Within r²SCAN+rVV10, a free-standing (010) film of 6 cation layers cut from polar orthorhombic (Pca21) Hf0.5Zr0.5O2 (polar axis c, Hf and Zr in alternate planes, 1×2 cell, bare) (remark: this method missed its lab check; it may have no barrier to the lower form; only metastable) is found to have a bulk-referenced out-of-plane strain between cation planes 1 and 2 (labeled from the surface, two-face average) of -3.4 %, a bulk-referenced out-of-plane strain between cation planes 2 and 3 (labeled from the surface, two-face average) of 0.3 % and a bulk-referenced out-of-plane strain between cation planes 3 and 4 (labeled from the surface, two-face average) of -0.7 %. a free-standing (110) film of 6 cation layers cut from tetragonal (P42/nmc) ZrO2 (indexed on a 3.6 × 3.6 × 5.2 Å cell, at -1.5% biaxial strain, bare) was studied in r²SCAN+rVV10 (remark: this method missed its lab check; it may have no barrier to the lower form; only metastable), where its bulk-referenced out-of-plane strain between cation planes 1 and 2 (labeled from the surface, two-face average) equals 2.6 %, its bulk-referenced out-of-plane strain between cation planes 2 and 3 (labeled from the surface, two-face average) equals 1.1 % and its bulk-referenced out-of-plane strain between cation planes 3 and 4 (labeled from the surface, two-face average) equals 0.7 %. a free-standing (011) film of 8 cation layers cut from polar orthorhombic (Pca21) HfO2 (polar axis c, with 1 × (F⁻ added on the positive face and H⁺ added on the negative face) per 37 Å² cell) was studied in r²SCAN+rVV10 (remark: not checked against measurements), where its percentage change from bulk in the separation of cation layers 1 and 2 (labelled from the positively polarised face) equals -21.8 %, its percentage change from bulk in the separation of cation layers 2 and 3 (labelled from the positively polarised face) equals 10.6 %, its percentage change from bulk in the separation of cation layers 3 and 4 (labelled from the positively polarised face) equals -3.1 %, its percentage change from bulk in the separation of cation layers 4 and 5 (labelled from the positively polarised face) equals 2.4 %, its percentage change from bulk in the separation of cation layers 5 and 6 (labelled from the positively polarised face) equals -2.2 % and its percentage change from bulk in the separation of cation layers 6 and 7 (labelled from the positively polarised face) equals 4.7 %.